Computed values

[PBEsol] (100)-oriented NiZrGeAs surface (space group P4/nmm), 5.6 Å thick layer: density of states N(E) averaged over approximately EF ± 0.2 eV = 0.856 states/eV per atom
[PBEsol] (101)-oriented NbIr4Al5 surface (space group P4/mmm), 8.7 Å thick layer: density of states N(E) averaged over approximately EF ± 0.2 eV = 0.427 states/eV per atom
[r²SCAN] (100)-oriented In6GaSn2 surface (space group C2/m), 18.6 Å thick layer (remark: doubtful): density of states N(E) averaged over approximately EF ± 0.2 eV = 0.407 states/eV per atom
[r²SCAN] (110)-oriented Sr3MgIn2 surface (space group P4/mmm), 11.5 Å thick layer (remark: doubtful): density of states N(E) averaged over approximately EF ± 0.2 eV = 0.734 states/eV per atom
[r²SCAN] (11-20)-oriented Hf4ZnInC2 surface (space group P-6m2), 8.2 Å thick layer: density of states N(E) averaged over approximately EF ± 0.2 eV = 0.606 states/eV per atom
[r2SCAN+rVV10] (100)-oriented MoCoGa surface (space group I4mm), 11.0 Å thick layer: density of states N(E) averaged over approximately EF ± 0.2 eV = 0.575 states/eV per atom, spin polarisation near the Fermi level = -2.14 %, maximum atom-resolved spin moment = 1.673 Bohr magnetons
[PBEsol] Ru5Co2 (space group R-3m), (11-20) surface, 5.3 Å film: density of states N(E) averaged over approximately EF ± 0.2 eV = 1.272 states/eV per atom, spin polarisation near the Fermi level = -12.21 %, maximum atom-resolved spin moment = 1.788 Bohr magnetons
[PBEsol] Ti3Ge (space group Cmcm), (001) surface, 9.1 Å film: density of states N(E) averaged over approximately EF ± 0.2 eV = 1.387 states/eV per atom
[LDA] CrCoPt2 (space group I4/mmm) (remark: not the ground state): density of states N(E) averaged over approximately EF ± 0.2 eV = 1.438 states/eV per atom, average Fermi velocity = 2.270 10⁵ m/s, spin polarisation near the Fermi level = -1.07 %, maximum atom-resolved spin moment = 1.401 Bohr magnetons
[optB86b-vdW] V2Ru, (0001) slab, ≈13-Å-thick layer, film plane {111} in the underlying cubic frame, outermost V exchanged for Ta: density of states N(E) averaged over approximately EF ± 0.2 eV = 0.808 states/eV per atom
[r²SCAN] YMnAu4, (110) film, about 8 Å thick, with Pd for the outermost Au: density of states N(E) averaged over approximately EF ± 0.2 eV = 0.438 states/eV per atom, spin polarisation near the Fermi level = -15.35 %, maximum atom-resolved spin moment = 4.453 Bohr magnetons
[LDA] (100)-oriented Nb4Au surface (space group C2/m), 20.2 Å thick layer: density of states N(E) averaged over approximately EF ± 0.2 eV = 1.104 states/eV per atom
[SG4] IrRh2In3, (010) slab, approximately 13 Å thick, {110} in cubic notation: density of states N(E) averaged over approximately EF ± 0.2 eV = 0.533 states/eV per atom
[BEEF-vdW] fluorite-type PtAl2 (space group Fm-3m), (311) surface, 14.2 Å film: density of states N(E) averaged over approximately EF ± 0.2 eV = 0.435 states/eV per atom
[LDA] MgCu2Zn4 (space group R-3m), (0001) surface, 12.4 Å film: density of states N(E) averaged over approximately EF ± 0.2 eV = 0.294 states/eV per atom
[r²SCAN] Co2NiAl4 (space group R3m): density of states N(E) averaged over approximately EF ± 0.2 eV = 0.459 states/eV per atom, spin polarisation near the Fermi level = -24.91 %, maximum atom-resolved spin moment = 1.403 Bohr magnetons
[PBEsol] (10-10)-oriented Ti5Si surface (space group R32), 7.2 Å thick layer: density of states N(E) averaged over approximately EF ± 0.2 eV = 1.368 states/eV per atom
[TM] Sc4Pt2Ag (space group R-3m): density of states N(E) averaged over approximately EF ± 0.2 eV = 0.791 states/eV per atom
[WC] AgCuSb (space group P4/nmm), (001) surface, 12.6 Å film (remark: doubtful): density of states N(E) averaged over approximately EF ± 0.2 eV = 0.455 states/eV per atom
[HSE06] CsCl-type CaPd (space group Pm-3m): density of states N(E) averaged over approximately EF ± 0.2 eV = 0.308 states/eV per atom
[r²SCAN] SrIn2Bi (space group Pmmn): density of states N(E) averaged over approximately EF ± 0.2 eV = 0.312 states/eV per atom
[r²SCAN] (101)-oriented Pt4Pd5Ge4 surface (space group I4/m), 3.7 Å thick layer: density of states N(E) averaged over approximately EF ± 0.2 eV = 0.531 states/eV per atom
[MGGAC] SrRuSi3 (space group I4mm): density of states N(E) averaged over approximately EF ± 0.2 eV = 0.428 states/eV per atom
[LDA] (010)-oriented MoPd5 surface (space group Cmmm), 5.8 Å thick layer: density of states N(E) averaged over approximately EF ± 0.2 eV = 1.087 states/eV per atom
[vdW-DF3-opt1] MgAu4CuAl2 (space group R-3m): density of states N(E) averaged over approximately EF ± 0.2 eV = 0.274 states/eV per atom
[optPBE-vdW] (11-20)-oriented ZrNb2WN4 surface (space group P3m1), 7.4 Å thick layer: density of states N(E) averaged over approximately EF ± 0.2 eV = 0.484 states/eV per atom
[LDA] Sr2TcO4 (space group I4/mmm): density of states N(E) averaged over approximately EF ± 0.2 eV = 0.318 states/eV per atom
[r²SCAN] (110)-oriented SrLa5In4 surface (space group P4/mmm), 11.0 Å thick layer: density of states N(E) averaged over approximately EF ± 0.2 eV = 1.059 states/eV per atom
[r²SCAN] (100)-oriented Mg4Sn3 surface (space group Immm), 6.5 Å thick layer: density of states N(E) averaged over approximately EF ± 0.2 eV = 0.431 states/eV per atom
[HSE06] MgInSnBi (space group P4mm), (110) surface, 9.7 Å film (remark: doubtful): density of states N(E) averaged over approximately EF ± 0.2 eV = 0.325 states/eV per atom
[r2SCAN+D3(BJ)+SOC] (110)-oriented IrRhZnSi surface (space group F-43m), 4.2 Å thick layer (remark: doubtful): density of states N(E) averaged over approximately EF ± 0.2 eV = 0.589 states/eV per atom
[r2SCAN+D3(BJ)-ATM] (11-20)-oriented Hf4Sb2AsP surface (space group P-3m1), 9.5 Å thick layer: density of states N(E) averaged over approximately EF ± 0.2 eV = 0.362 states/eV per atom